[MACE-MPA-0 (machine-learned potential)] MgHf2Zr2N5 (space group Cm): mean atomic volume = 11.6 Å3/atom
[PET-MAD-S 1.6 (machine-learned potential)] GaGeLaZn2 (space group #44): mean atomic volume = 19.4 Å3/atom
[EAM (force field)] Co2Ni4Pt3 (space group #12): mean atomic volume = 11.9 Å3/atom
[DFT (r2SCAN)] BiCsI6InRb (space group #216): mean atomic volume = 49.5 Å3/atom